DFT results

Q: What does rev-vdW-DF2 give for CoTeBr (P3m1)?
A: The lowest zone-center optical phonon frequency (negative if imaginary) is 107.2 1/cm.

Q: What does PBEsol give for B20-type MnGe (+3% strain applied along the [001] axis)?
A: The density ρ is 8.129 g/cm3, the average nearest-neighbour interatomic distance is 2.395 Å, the distance from germanium to the closest atom in its first coordination shell is 2.395 Å, the distance from Ge to its farthest first-shell neighbor is 2.949 Å and the mean ε_trans is -0.655 %.

Task: estimate the r2SCAN result for TiAgSi₂ (P4/nmm) (using the HfAgSi₂ cell parameters).
Answer: mean density of states in a window of roughly ±0.2 eV centred on E_F 0.518 states/eV per atom

Task: estimate the PBEsol result for NbRu₂Ni (P4/mmm).
Answer: volume 13.5 Å3/atom

Q: What does HSE06 give for Pd₃Zn (Fm-3m) (remark: doubtful: it includes the strain energy of another functional's geometry)?
A: The E_form is -0.44 eV/atom.

Q: What does PBEsol give for ZrPdSi (P-62m)?
A: The mean density of states in a window of roughly ±0.2 eV centred on E_F is 0.421 states/eV per atom, the G_Hill is 82.47 GPa, the Young's modulus (Voigt–Reuss–Hill average) is 213.8 GPa, the energy difference ΔE with respect to the Pnma phase is 49.85 meV atom⁻¹, the Voigt-Reuss-Hill Poisson ratio ν_VRH is 0.296 and the longitudinal sound velocity v_l (polycrystalline) is 6.062 km s⁻¹.

Task: estimate the SCAN+rVV10 result for Al₄S₄TeSe (Cm) (remark: doubtful: it includes the strain energy of another functional's geometry).
Answer: E_form -1.05 eV/atom

Task: estimate the PBEsol result for GaAlPAs (Pmm2) (+2.25% biaxial strain in the (100) plane, other dimensions held).
Answer: average nearest-neighbour interatomic distance 2.426 Å, distance from gallium to the closest atom in its first coordination shell 2.407 Å and distance from Ga to its farthest first-shell neighbor 2.482 Å

Task: estimate the BEEF-vdW result for B2 VRu.
Answer: elastic constant C44 100.0 GPa, Voigt-Reuss-Hill Poisson ratio ν_VRH 0.356, longitudinal sound velocity v_l (polycrystalline) 6.159 km s⁻¹, shear sound speed (polycrystalline) 2.910 km s⁻¹ and Debye characteristic temperature from elastic data 408.1 K

Q: What does HSEsol give for an ultrathin sheet of HfZrS₂Te₂?
A: The WF is 5.08 eV.

Q: What does LDA give for Na₂InGaTe₄ (I-42m) (remark: doubtful: it includes the strain energy of another functional's geometry)?
A: The E_form is -0.48 eV/atom.

Q: What does PBEsol give for NbW₄Mo (C2/m)?
A: The volume is 15.9 Å3/atom.